DFT results

DFT-r2SCAN run on ZnInAsSe (R3m) finished: hole conductivity effective mass (directional harmonic mean) = 0.132 m0
DFT-r2SCAN run on B2SbP (Pmc21) finished: hole conductivity effective mass (directional harmonic mean) = 0.314 m0
mTASK run on ZnSiO3 (zinc metasilicate) (R3c) finished: hole conductivity effective mass (directional harmonic mean) = 1.867 m0, median optical transition energy E_med = 14.90 eV
DFT-PBEsol run on scheelite-type SrMoO4 (I41/a) finished: hole conductivity effective mass (directional harmonic mean) = 2.483 m0
DFT-r2SCAN run on V2CoIrNi2Si6 (Pc), 2/2 superlattice finished: hole conductivity effective mass (directional harmonic mean) = 1.666 m0
DFT-PBEsol run on Cd3Zn3Se2Te4 (Pm) finished: hole conductivity effective mass (directional harmonic mean) = 0.142 m0
mBJ run on BaSr2TeSeS (P1), 1 + 1 superlattice finished: hole conductivity effective mass (directional harmonic mean) = 0.637 m0
DFT-HSE06 run on RbK2Cu3P2 (R-3m) finished: hole conductivity effective mass (directional harmonic mean) = 0.895 m0